At the DFT-r2SCAN level, a Zn atom (bonded to 5 O; 3.70 Å from the defect) at an O vacancy (charge +2; the missing O was bonded to 1 Ga and 2 Zn; nearest metals Zn at 2.3 Å, Zn at 2.4 Å, Ga at 2.5 Å, Zn at 2.9 Å and Ga at 3.0 Å) in amorphous 1:3:6 indium-gallium-zinc oxide (remark: such values missed their lab check; a learned potential made the glass) shows a ⁶⁷Zn quadrupolar coupling constant C_Q of 14.1 MHz and an EFG tensor asymmetry of 0.36.
At the DFT-r2SCAN level, the V_Ga-Te_As complex in gallium arsenide (minimum-energy configuration at every charge state) shows a minimum eigenvalue of the elastic dipole tensor P(q = -1), electron chemical potential at the VBM (positive for a defect that expands the host) of -5.6 eV, a second-largest principal value of the elastic dipole tensor P_ij at q = -1 with the Fermi level at the valence band edge (positive sign for expansion) of -0.7 eV and a largest eigenvalue of the defect force-dipole tensor at charge -1, with the Fermi level at the valence band edge (positive when the defect expands the lattice) of 0.3 eV.
At the DFT-r2SCAN level, Ga on Zn's site next to a vacancy of Zn in wurtzite ZnO [P63mc] (net spin 1 μB at charge 0 and 0 μB at charge -1) shows a mass-weighted lattice relaxation ΔQ between the 0 and -1 charge states of 0.80 amu^½ Å and a maximum displacement of any atom between the q = 0 and q = -1 geometries of 0.03 angstrom.
At the RPBE//r2SCAN+rVV10 level, the ligand transfer F* + Hacac → acac* + HF, which hands acac to the added Ga atom (originally bonded to 6 F) on GaF3(01-12) with one added GaF3 unit (2.01 nm² cell) (remark: not checked against measurements; the product has a lower form) shows an energy change of reaction, separated reactants to products after desorption of -0.21 eV and a product desorption energy of -0.06 eV.